Task: estimate the DFT-PBEsol result for Ni7LiCu4 (Pmm2).
Answer: net moment 0.21 μB per atom

Q: What does SCAN+rVV10 give for the (11-20) surface of PtNi2Si4 (R-3m) (5.5 Å film) (remark: doubtful)?
A: The density of states within about 0.2 eV of the Fermi level is 0.281 states/eV per atom.

Task: estimate the DFT-r2SCAN result for the (100) surface of GaAlAs2 (Imm2) (7.4 Å film).
Answer: work function 5.56 eV

Q: What does DFT-PBEsol give for ErCoC (P42/mmc)?
A: The density of states within about 0.4 eV of the Fermi level is 2.041 states/eV per atom, the spin polarisation near the Fermi level is -74.94 % and the largest spin moment on one atom is 2.670 μB.